First-principles data

| Compound | Symmetry | Theory | Remark | Result |
|---|---|---|---|---|
| Y2MnC2 | C2/m | r2SCAN | - | Bader volume averaged over Y sites 15.6 Å3; Bader volume averaged over Mn sites 16.8 Å3; Bader volume averaged over C sites 16.9 Å3 |
| Cs3Cu2SnBr9 | P-3m1 | r2SCAN+rVV10 | - | minimum copper–bromine bond distance d_min 2.54 Å; minimum tin–bromine bond distance d_min 2.73 Å; minimum cesium–bromine bond distance d_min 3.70 Å |
| FePtPaO6 | P-31c | r2SCAN+U | - | number of 3d electrons per iron atom in filled states 5.6; occupied Fe 3d band centre relative to the VBM -6.18 eV; number of 5d electrons per platinum atom in filled states 7.6; occupied Pt 5d band centre relative to the VBM -3.96 eV; number of 6d electrons per protactinium atom in filled states 1.5; occupied Pa 6d band centre relative to the VBM -4.08 eV |
| CsYbP2O7 | P21/c | r2SCAN | - | effective DOS Nv (T = 300 K) 1e+21 cm^-3; energy separation to the next valence band of the same spin 0.00 eV; energy distance to the opposite-spin VBM 0.34 eV |
| β-CsBiS2 | P2_1/c | r2SCAN+rVV10 | - | bulk modulus K 22 GPa |
| CeScNi2Ge2 | P-3m1 | r2SCAN | - | Vzz(Sc) 1.47 ×10²¹ V/m²; EFG asymmetry parameter η at the Sc site 0.01; absolute value of the nuclear quadrupole coupling constant of scandium 7.81 MHz; highest pure quadrupole resonance frequency of scandium 1.67 MHz; Vzz(Ni) 4.15 ×10²¹ V/m²; EFG asymmetry parameter η at the Ni site 0.00 |
| NiMn3Cr8S16 | R3m | r2SCAN | - | convex hull distance ΔE_hull 4 meV atom⁻¹; cohesive energy per atom 4.25 eV per atom; mass per unit volume 3.77 g/cc |
| Li2ZnSn | Fm-3m | r2SCAN | elastically unstable | elastic constant C11 39.6 GPa; elastic constant C12 42.7 GPa; elastic constant C44 51.5 GPa |